HSE06+BSE gives Nb2O5 (Pmmn) an exciton binding energy (lowest direct state) of 0.950 eV and a real part of the complex refractive index at 589 nm with excitonic effects of 2.260. As measured, Nb2O5 (B, C2/c) has a refractive index of 2.64 (at 632.8 nm).

HSE06+BSE predicts that M'-LuTaO4 (P2/c) (remark: doubtful) has an exciton binding energy (lowest direct state) of 1.081 eV, an optical gap (lowest bright exciton) of 5.204 eV and a real part of the complex refractive index at 589 nm with excitonic effects of 2.196.

HSE06+BSE gives ZrSrAs2O8 (C2/m, monoclinic) an exciton binding energy (lowest direct state) of 1.043 eV, an optical gap (lowest bright exciton) of 4.471 eV and a real part of the complex refractive index at 589 nm with excitonic effects of 1.835.

G0W0+BSE predicts that V2ZrCaO8 (I-4m2, tetragonal) has an exciton binding energy (lowest direct state) of 0.783 eV and a real part of the complex refractive index at 589 nm with excitonic effects of 2.116.

G0W0+BSE predicts that AlNaSe2(110) (I-42d, tetragonal) (film 4.7 angstroms in thickness) has an exciton binding energy (lowest direct state) of 1.584 eV and an optical gap (lowest bright exciton) of 4.344 eV.

HSE06+BSE gives LiNbO3-type TaLiO3 an exciton binding energy (lowest direct state) of 0.677 eV, an optical gap (lowest bright exciton) of 4.892 eV and a real part of the complex refractive index at 589 nm with excitonic effects of 2.234. In the lab, TaLiO3 (R3c) shows a refractive index of 2.175 (single crystal, at 589 nm).

HSE06+BSE gives ZrGeO4 (P4/nbm, tetragonal) an exciton binding energy (lowest direct state) of 0.763 eV, an optical gap (lowest bright exciton) of 4.719 eV and a real part of the complex refractive index at 589 nm with excitonic effects of 2.173.

HSE06+BSE predicts that BSi2As(110) (I-42d, tetragonal) (film 3.6 angstroms in thickness) has an exciton binding energy (lowest direct state) of 0.616 eV.

HSE06+BSE predicts that Mg4TeS3O16 (P-43m, cubic) has an exciton binding energy (lowest direct state) of 3.724 eV and an optical gap (lowest bright exciton) of 3.090 eV.

HSE06+BSE predicts that OsBa2H6(111) (Fm-3m, cubic) (film 4.6 angstroms in thickness) has an exciton binding energy (lowest direct state) of 1.367 eV and an optical gap (lowest bright exciton) of 1.608 eV.

HSE06+BSE predicts that a sheet of NiO2 (R-3m) (1 layer) has an exciton binding energy (lowest direct state) of 1.239 eV and an optical gap (lowest bright exciton) of 2.541 eV.

HSE06+BSE gives LuTeH(11-20) (P-6m2, hexagonal) (film 3.9 angstroms in thickness) (remark: doubtful) an exciton binding energy (lowest direct state) of 0.702 eV.

G0W0+BSE predicts that a sheet of Mo4Se7S (R3m) (1 layer) has an exciton binding energy (lowest direct state) of 0.502 eV and an optical gap (lowest bright exciton) of 1.899 eV.

HSE06+BSE gives ordered Na0.5Li0.5O (Cmmm, orthorhombic) an exciton binding energy (lowest direct state) of 3.564 eV and an optical gap (lowest bright exciton) of 3.424 eV.

HSE06+BSE predicts that a two-dimensional crystal of SnGeS2Se2 (P21/m, monoclinic) (1L) has an exciton binding energy (lowest direct state) of 0.617 eV.

HSE06+BSE predicts that a two-dimensional crystal of AsP (R-3m, rhombohedral) (1L) has an exciton binding energy (lowest direct state) of 0.676 eV and an optical gap (lowest bright exciton) of 2.103 eV.

HSE06+BSE gives WSrO4 (I41/amd, tetragonal) an exciton binding energy (lowest direct state) of 2.093 eV, an optical gap (lowest bright exciton) of 4.428 eV and a real part of the complex refractive index at 589 nm with excitonic effects of 1.828. Experiment gives WSrO4 (scheelite, I41/a) a refractive index of 1.8678 (single crystal, at 808 nm, along c, minimum deviation prism).

HSE06+BSE gives a sheet of Sn3TeSe8 (R-3m) (1 layer) an exciton binding energy (lowest direct state) of 0.478 eV and an optical gap (lowest bright exciton) of 1.230 eV.

HSE06+BSE gives ZnMgSrF6 (P312, trigonal) an exciton binding energy (lowest direct state) of 2.123 eV, an optical gap (lowest bright exciton) of 6.601 eV and a real part of the complex refractive index at 589 nm with excitonic effects of 1.487.

HSE06+BSE predicts that Sn2ZrF8 (C2/m) has an exciton binding energy (lowest direct state) of 1.030 eV, an optical gap (lowest bright exciton) of 4.291 eV and a real part of the complex refractive index at 589 nm with excitonic effects of 1.901.

HSE06+BSE predicts that powellite (MoCaO4) has an exciton binding energy (lowest direct state) of 1.458 eV, an optical gap (lowest bright exciton) of 3.920 eV and a real part of the complex refractive index at 589 nm with excitonic effects of 2.047. Experiment gives it a refractive index of 1.97.

HSE06+BSE predicts that a two-dimensional crystal of Zr2HfS3Se3 (R3, rhombohedral) (1L) has an exciton binding energy (lowest direct state) of 0.520 eV and an optical gap (lowest bright exciton) of 1.576 eV.

HSE06+BSE predicts that CdMgSSe(010) (Pmc21, orthorhombic) (film 7.2 angstroms in thickness) has an exciton binding energy (lowest direct state) of 0.832 eV and an optical gap (lowest bright exciton) of 2.113 eV.

HSE06+BSE predicts that V2Ca3O8 (C2/m, monoclinic) has an exciton binding energy (lowest direct state) of 1.777 eV, an optical gap (lowest bright exciton) of 3.856 eV and a real part of the complex refractive index at 589 nm with excitonic effects of 2.052. In experiments on V2Ca3O8 (R3c), the refractive index is 1.89 (single crystal).

G0W0+BSE gives a sheet of Ga2SeS (P2/m) (1 layer) an exciton binding energy (lowest direct state) of 0.632 eV.

G0W0+BSE gives BiSr2CsO5 (Immm, orthorhombic) an exciton binding energy (lowest direct state) of 0.952 eV.

G0W0+BSE predicts that a two-dimensional crystal of SbSeCl (P63mc, hexagonal) (1L) has an exciton binding energy (lowest direct state) of 0.655 eV and an optical gap (lowest bright exciton) of 2.733 eV.

HSE06+BSE predicts that BaSb2O6 (P-31m, trigonal) has an exciton binding energy (lowest direct state) of 0.693 eV and a real part of the complex refractive index at 589 nm with excitonic effects of 1.941.

G0W0+BSE gives SnZnSCl2 (Cmcm, orthorhombic) an exciton binding energy (lowest direct state) of 0.390 eV and a real part of the complex refractive index at 589 nm with excitonic effects of 2.467.

HSE06+BSE predicts that ordered Mo0.5W0.5O3 (P1, triclinic) has an exciton binding energy (lowest direct state) of 0.466 eV.

HSE06+BSE gives the (100) surface of Cd2SSe (Pmmn) (3.9 Å film) an exciton binding energy (lowest direct state) of 0.797 eV and an optical gap (lowest bright exciton) of 1.064 eV.

HSE06+BSE gives LaSrF5 (P4/mmm, tetragonal) (remark: doubtful) an exciton binding energy (lowest direct state) of 1.587 eV, an optical gap (lowest bright exciton) of 6.214 eV and a real part of the complex refractive index at 589 nm with excitonic effects of 1.607.